DFT results

Within r²SCAN, AlCo2NbNiTi (C2/m) is found to have a mean interatomic distance between titanium and its 8 nearest neighbouring atoms of 2.611 Å and a mean interatomic distance between niobium and its 8 nearest neighbouring atoms of 2.614 Å.
Within r²SCAN, TiV2Mo9 (Immm) is found to have a mean interatomic distance between titanium and its 8 nearest neighbouring atoms of 2.720 Å.
Within r²SCAN, the Ta-Ti-Mo compound Ta2TiMo9 (Immm) is found to have a mean interatomic distance between titanium and its 8 nearest neighbouring atoms of 2.740 Å.
titanium sulfide (TiS3) (P2_1/m) was studied in r2SCAN+D3(BJ), where its mean interatomic distance between titanium and its 8 nearest neighbouring atoms equals 2.515 Å.